Simulation summary

Si at the [1-10]-tilt Σ3 (111) symmetric grain boundary in bcc Mo, substituted for Mo, areal solute concentration 2.91 atoms/nm²; r2SCAN + Landauer transport (remark: this method missed its lab check on pure metals' clean boundaries); increase in resistance-area product over the clean boundary 0.198 fΩ m²; resistance-area product 0.983 fΩ m²; average reflection probability R 54.3 %; area-normalised Landauer conductance, G/A 0.5527 ×10¹⁵ S/m²
gaseous Mo(NtBu)2Me2, name: bis(tert-butylimido)dimethylmolybdenum; B2GP-PLYP-D3(BJ)//ωB97X-D3(BJ) (remark: not checked against measurements); vertical first electron affinity -0.16 eV; adiabatic electron affinity (EA_a) 0.52 eV; vertical photodetachment energy of the anion 1.01 eV
α-alumina (R-3c, No. 167), N at the O position complexed with a H interstitial (N_{O}–H_{i}), charge -1, spin 1/2, about C1 symmetry, nucleus: O with 4 Al at 1.83 to 2.00 Å and 1 H at 2.02 Å, 2.02 Å from the atom with the most spin; HSE06 (remark: this charge is never the stable one); p contribution to the site's PAW-sphere spin magnetisation 0.045 electrons
free-standing (-111) slab of monoclinic (P21/c) Hf0.5Zr0.5O2 with 5 cation layers, Hf/Zr in alternate layers, double-sided adsorption, 3 H2O per side, cell area 44 Å²; one-shot HSE06 on r2SCAN+rVV10 orbitals and geometries (remark: not checked against measurements; sensitive to the arrangement of H); ionisation energy change ΔIE from the bare film (bulk band-edge reference, two-face average) -1.07 eV